Bi2Te3-type indium(III) telluride, Ru_In, 1/14 substitution by rVV10 => DOS near EF (about ±0.4 eV) 0.429 states/eV per atom
Sr2Pt4NiGe3 (space group P-4m2), neutral Sr interstitial, 30-atom cell by r²SCAN => DOS near EF (about ±0.4 eV) 0.469 states/eV per atom
LiGe2As3 (space group Imm2) by LDA => DOS near EF (about ±0.4 eV) 0.120 states/eV per atom
Ni2Ge (space group P63/mmc), Sb substituting for Ge, 1 in 12 by optB88-vdW => DOS near EF (about ±0.4 eV) 0.574 states/eV per atom
Ba2Pd4AuGe3 (space group P-4m2), Vac_Ge (q = 0) (4-fold site), 30 atoms per supercell by N12 => DOS near EF (about ±0.4 eV) 0.483 states/eV per atom
ScRhNiZn (space group F-43m) by HSE => DOS near EF (about ±0.4 eV) 0.380 states/eV per atom
V2Co2Au (space group P4/mbm) by r²SCAN => DOS near EF (about ±0.4 eV) 0.921 states/eV per atom
SrPdSb (space group P63/mmc), (11-20) surface, 11.2 Å film by GGA-PBEsol => DOS near EF (about ±0.4 eV) 0.807 states/eV per atom
Ti2PtCuAl2 (space group P-6m2) by AM05 => DOS near EF (about ±0.4 eV) 0.845 states/eV per atom
Zr2NiZn3 (space group P63/mmc), Ta_Zr, 1/12 substitution by GGA-PBEsol => DOS near EF (about ±0.4 eV) 0.894 states/eV per atom
AuIn2 (space group Fm-3m), Y substituting for Au, 1 in 8 by GGA-PBEsol (remark: doubtful) => DOS near EF (about ±0.4 eV) 0.360 states/eV per atom
KReBr6 (space group R-3), Mn_Re, 1/4 substitution by r²SCAN (remark: doubtful: the average over energy may be far from the value at the Fermi level itself, and can even change the other way) => DOS near EF (about ±0.4 eV) 0.577 states/eV per atom, spin polarization near the Fermi level 56.29 %
Ti2VPd (space group Ama2) by N12 => DOS near EF (about ±0.4 eV) 1.198 states/eV per atom
Cu2Au2InSb (space group Imm2) by GGA-PBEsol => DOS near EF (about ±0.4 eV) 0.285 states/eV per atom
BaMg2AuSi (space group I4mm), Zn substituting for Au, 1 in 5 by HSE => DOS near EF (about ±0.4 eV) 0.348 states/eV per atom
TiPt3CuAg (space group Pm) by MS-PBEl => DOS near EF (about ±0.4 eV) 0.418 states/eV per atom
Ta3AlC2 MAX phase by GGA-PBEsol => DOS near EF (about ±0.4 eV) 0.197 states/eV per atom
Sr3Mg4Y (space group P4/mmm), Vac_Y (q = 0), 32 atoms per supercell by SCAN+rVV10 => DOS near EF (about ±0.4 eV) 0.892 states/eV per atom
ordered Mg1.5Zn0.5Pt3Si (space group R3m) by r²SCAN => DOS near EF (about ±0.4 eV) 0.241 states/eV per atom, highest phonon frequency at q = 0 for the cell used in the calculation 478.3 1/cm
Ru3PtPd2Si3 (space group Pm) by rev-vdW-DF2 => DOS near EF (about ±0.4 eV) 0.703 states/eV per atom
ScHf2Pt2 (space group P4/mbm) by vdW-DF2 => DOS near EF (about ±0.4 eV) 0.974 states/eV per atom
TiMoAl4 (space group I-4m2), Vac_Al (q = 0) (next to 8 Al and 4 Mo), 48 atoms per supercell by GGA-PBEsol (remark: doubtful: it relaxed to a cell whose proportions differ from the given one's by over 8%) => DOS near EF (about ±0.4 eV) 0.630 states/eV per atom
ScRhCuSi2 (space group I-4m2), Si_Cu (q = 0), 25 atoms per supercell by SCAN+rVV10 => DOS near EF (about ±0.4 eV) 0.470 states/eV per atom
ordered Hf0.875Ti0.125C (space group R-3m) by SG4 => DOS near EF (about ±0.4 eV) 0.154 states/eV per atom
MgZrGa2 (space group P4/mmm), Zr_Mg (q = 0), 32 atoms per supercell by r²SCAN => DOS near EF (about ±0.4 eV) 0.355 states/eV per atom
BaSr4Zn (space group P4/mmm) by BEEF-vdW => DOS near EF (about ±0.4 eV) 1.241 states/eV per atom
Ga2Al6N5P3 (space group Cm), Sn_P (site 1 of 3), 1/9 substitution by LDA => DOS near EF (about ±0.4 eV) 0.135 states/eV per atom
Pt2Se3Te (space group Pm) by HSE06+D3(BJ) => DOS near EF (about ±0.4 eV) 0.212 states/eV per atom
MgY2Cu2 (space group P4/mbm) by r2SCAN+D3(BJ)-ATM => DOS near EF (about ±0.4 eV) 0.819 states/eV per atom
Ta2NbWIr (space group Fmm2) by HSE => DOS near EF (about ±0.4 eV) 0.454 states/eV per atom, energy of mixing ΔE_mix (reference states: Ta2W2Ir and Ta2Nb2Ir, both in space group I4/mmm) -34.72 meV atom⁻¹
Fe5Co2Ni (space group I4/mmm) by r²SCAN => DOS near EF (about ±0.4 eV) 0.582 states/eV per atom, spin polarization near the Fermi level -51.71 %, largest atomic spin magnetic moment 3.040 μ_B
Ni2AuIn2 (space group P4/mbm), Zn_In, 1/12 substitution by GGA-PBEsol => DOS near EF (about ±0.4 eV) 0.531 states/eV per atom